DFT results

HSE06 run on Er₂(CO₃)₃ (I2₁3) (remark: 4f levels left out) finished: theoretical band-gap energy = 7.84 eV
r2SCAN+rVV10 run on SrLaAuSe₂S (Cmcm) finished: theoretical band-gap energy = 1.58 eV
r2SCAN+rVV10 run on AgS₃Br (P1̄) finished: theoretical band-gap energy = 1.68 eV
r2SCAN+rVV10 run on RbAgSeCl6 (P312) finished: theoretical band-gap energy = 2.20 eV
HSE06 run on ordered Cs₀.₅Rb₀.₅EuSb (P4mm) finished: theoretical band-gap energy = 1.48 eV
HSE06 run on Zn3Co2Fe12O24 (Imm2) finished: theoretical band-gap energy = 2.01 eV
HSE06 run on Na₂MgNpSe₄ (P2/m) finished: theoretical band-gap energy = 2.04 eV
HSE06 run on C₁₀H₈I₂N₂Zn (C2/c) finished: theoretical band-gap energy = 3.37 eV
HSE06 run on EuAuP (P63/mmc) finished: theoretical band-gap energy = 0.00 eV
HSE06 run on Cs₂CaHgCl₆ (Fm3̄m) finished: theoretical band-gap energy = 4.05 eV
r2SCAN run on Mg₅In₂Sn (I4/mmm) finished: theoretical band-gap energy = 0.00 eV
r2SCAN run on LaYO₂Te (I4mm) finished: theoretical band-gap energy = 2.02 eV
HSE06 run on Ba₂CmMoO₆ (P1̄) finished: theoretical band-gap energy = 1.17 eV
HSE06 run on TlSrPS₄ (Pnma) finished: theoretical band-gap energy = 2.85 eV
HSE06 run on CaNiOs₂O₈ (Cmmm) finished: theoretical band-gap energy = 0.67 eV
GW (G₀W₀@r2SCAN) run on LaNb₇O₁₉ (P321) finished: theoretical band-gap energy = 3.68 eV